Calculated properties

| formula | symmetry | system | theory | remark | surface energy σ [J/m^2] |
|---|---|---|---|---|---|
| Hf3MnIr2 | P4/mmm | (110) surface, 4.6 Å film | PET-OMat-S (machine-learned potential) | - | 1.7 |
| (11-20)-oriented Cu1 I1 O6 Sr1 surface | P312, #149 | film thickness 5.1 Å | DFT-PBEsol | - | 0.9 |
| (1 1 0)-oriented Hg1 O2 Zn1 surface | I-42d, #122 | film thickness 7.0 Å | DFT-r2SCAN | - | 0.5 |
| (0 0 1)-oriented trinickel phosphide surface | Cmcm, #63 | film thickness 13.1 Å | DFT-r2SCAN | - | 2.1 |
| (1 1 0)-oriented As1 Rh1 Ti1 surface | F-43m, #216 | film thickness 8.2 Å | DFT-PBEsol | - | 1.9 |
| (10-10)-oriented Cu7 Ni2 surface | P-31m, #162 | film thickness 15.0 Å | DFT-HSE06 | doubtful: it includes the strain energy of another functional's geometry | 1.8 |
| (1 0 0)-oriented Ag1 Ga1 Mg2 Se4 surface | I-42m, #121 | film thickness 14.9 Å | r2SCAN+rVV10 | - | 0.9 |
| (0 0 1)-oriented C2 Ru1 U2 surface | I4/mmm, #139 | film thickness 12.3 Å | DFT (LDA) | doubtful | 2.4 |